compound	symmetry	theory	result
Sn4Ga2Mn6Zr	P6/mmm, #191	r2SCAN meta-GGA	E_form -0.16 eV atom⁻¹
Bi4Au3Y3	I-43d, #220	HSE06 hybrid DFT	calculated E_gap 0.75 eV